Task: estimate the GGA-PBE result for NiHf3Si4 (space group Pm, no. 6) (+1.5% equibiaxial strain in (010)).
Answer: calculated band gap 0.00 eV

Task: estimate the HSE06@PBE result for Si2GeN4 (space group P2_1/m, no. 11) (uniaxially strained by +1% along [010]).
Answer: calculated band gap 5.10 eV

Task: estimate the SCAN result for WSnO5 (space group Pm, no. 6).
Answer: calculated band gap 0.62 eV

Task: estimate the HSE06@PBE result for In2AlGaS6 (space group R3).
Answer: calculated band gap 1.89 eV

Task: estimate the GGA-PBEsol result for BaMnSO2 (space group P4/mmm).
Answer: calculated band gap 0.00 eV

Task: estimate the LDA result for AlGa2In3P6 (space group C2, no. 5) (lattice parameters set to In3Ga2AlAs6 values).
Answer: calculated band gap 0.39 eV

Task: estimate the GW (G₀W₀@PBEsol) result for BN (space group P6_3/mmc, no. 194).
Answer: calculated band gap 5.23 eV
When BN (P63/mmc) is measured, the band gap is 6.0 eV (hexagonal (α-BN), approximate).

Task: estimate the GGA-PBE result for hexagonal NiSe (+2% equibiaxial strain in (11-20)).
Answer: calculated band gap 0.00 eV

Q: What does r²SCAN give for AlTi2N MAX phase (+0.5% equibiaxial strain in (10-10))?
A: The calculated band gap is 0.00 eV.
Experiment gives unstrained AlTi2N (MAX phase, P63/mmc) a band gap of 0 eV (a metal, no gap).

Q: What does mBJ+SOC give for ZnCdS2 (space group P-4m2, no. 115)?
A: The calculated band gap is 2.90 eV.

Task: estimate the GGA-PBE result for Mo2WN3 (space group P-3m1, no. 164) (uniaxially strained by -1% along [0001]).
Answer: calculated band gap 0.00 eV

Task: estimate the PBE0 result for Rb2Te (space group Fm-3m) (on the lattice of Rb2Se).
Answer: calculated band gap 3.79 eV
Measurements on unstrained Rb2Te (phase not stated) find a band gap of 3.3 eV.